DFT results

Calculations on Nb2LaGe2 (I4/mmm, #139) with DFT (r2SCAN) yield a wavelength of the reflectance dip of 470 nm and a reflectance at the dip of 49 %.
With DFT (r2SCAN), we obtain for Hf3Ti3GaSb2 (P-62m) a wavelength of the reflectance dip of 470 nm and a reflectance at the dip of 40 %.
Calculations on MgYCa2Se4 (P2/m, #10) with DFT (r2SCAN) yield a wavelength of the reflectance dip of 720 nm and a reflectance at the dip of 4 %.
Calculations on La4SbAs3 (Pmmm, #47) with r2SCAN+rVV10 yield a wavelength of the reflectance dip of 530 nm and a reflectance at the dip of 32 %.
With r2SCAN+rVV10, we obtain for Mo2TeSe3 (Pm, #6) a wavelength of the reflectance dip of 700 nm and a reflectance at the dip of 35 %.
With DFT (r2SCAN), we obtain for Hf4InN3 (P63/mmc, #194) a wavelength of the reflectance dip of 610 nm and a reflectance at the dip of 61 %.
Calculations on Bi5TiLa3 (P63/mcm, #193) with r2SCAN+rVV10 yield a wavelength of the reflectance dip of 580 nm and a reflectance at the dip of 47 %.
With DFT (r2SCAN), we obtain for Ti2Fe2Rh2InGa (P-4m2) a wavelength of the reflectance dip of 590 nm and a reflectance at the dip of 47 %.
With DFT (r2SCAN), we obtain for SnRhBa (P213, #198) a wavelength of the reflectance dip of 400 nm and a reflectance at the dip of 34 %.
Calculations on CaMg2Au4In (R-3m) with DFT (r2SCAN) yield a wavelength of the reflectance dip of 620 nm and a reflectance at the dip of 68 %.
With DFT (r2SCAN), we obtain for SrAuSi2 (P21/m) a wavelength of the reflectance dip of 490 nm and a reflectance at the dip of 44 %.
With DFT (r2SCAN), we obtain for Ag2KCs2F7 (I4/mmm, #139) a wavelength of the reflectance dip of 450 nm and a reflectance at the dip of 0.0 %.
Calculations on PaEuP2 (R-3m, #166) with DFT (r2SCAN) yield a wavelength of the reflectance dip of 410 nm and a reflectance at the dip of 36 %.
With DFT (r2SCAN), we obtain for AgPt8Y3 (R3m, #160) a wavelength of the reflectance dip of 700 nm and a reflectance at the dip of 51 %.
Calculations on RhBa4I4 (C2/m, #12) with r2SCAN+rVV10 yield a wavelength of the reflectance dip of 390 nm and a reflectance at the dip of 13 %.
Calculations on In3Lu5 (P63/mcm, #193) with DFT (r2SCAN) yield a wavelength of the reflectance dip of 670 nm and a reflectance at the dip of 55 %.
With DFT (r2SCAN), we obtain for InZn5Ba5 (P-6m2, #187) a wavelength of the reflectance dip of 480 nm and a reflectance at the dip of 38 %.
With DFT (r2SCAN), we obtain for NiRhPtSn (F-43m) a wavelength of the reflectance dip of 670 nm and a reflectance at the dip of 43 %.
With DFT (r2SCAN), we obtain for La4Pd12Ge (Im-3m) a wavelength of the reflectance dip of 670 nm and a reflectance at the dip of 42 %.
With DFT (r2SCAN), we obtain for Cu4PdSr2Si3 (P-4m2, #115) a wavelength of the reflectance dip of 480 nm and a reflectance at the dip of 46 %.
Calculations on Ga3NiSc (Pnma, #62) with DFT (r2SCAN) yield a wavelength of the reflectance dip of 530 nm and a reflectance at the dip of 49 %.
Calculations on IrY2Ge (P21/m, #11) with DFT (r2SCAN) yield a wavelength of the reflectance dip of 410 nm and a reflectance at the dip of 40 %.
With DFT (r2SCAN), we obtain for MgTi5N6 (C2/m) a wavelength of the reflectance dip of 470 nm and a reflectance at the dip of 15 %.
With DFT (r2SCAN), we obtain for CaYPd6 (P4/mmm) a wavelength of the reflectance dip of 620 nm and a reflectance at the dip of 42 %.
With DFT (r2SCAN), we obtain for GaHf2 (I4/mcm, #140) a wavelength of the reflectance dip of 530 nm and a reflectance at the dip of 40 %.
Calculations on NiHf2As2 (P63/mmc, #194) with DFT (r2SCAN) yield a wavelength of the reflectance dip of 470 nm and a reflectance at the dip of 43 %.
Calculations on GaZn4Ir (C2/c, #15) with DFT (r2SCAN) yield a wavelength of the reflectance dip of 450 nm and a reflectance at the dip of 52 %.
With DFT (r2SCAN), we obtain for Ba3AgZn2 (P4/mmm) a wavelength of the reflectance dip of 630 nm and a reflectance at the dip of 42 %.
Calculations on AlFe2 (I4/mmm, #139) with DFT (r2SCAN) yield a wavelength of the reflectance dip of 560 nm and a reflectance at the dip of 49 %.
Calculations on AuCuBa2Sb2 (P-6m2, #187) with r2SCAN+rVV10 yield a wavelength of the reflectance dip of 400 nm and a reflectance at the dip of 32 %.
With DFT (r2SCAN), we obtain for Zn7Cu5Sc (Imm2, #44) a wavelength of the reflectance dip of 400 nm and a reflectance at the dip of 48 %.
With DFT (r2SCAN), we obtain for LaCuSi (P63/mmc) a wavelength of the reflectance dip of 500 nm and a reflectance at the dip of 37 %.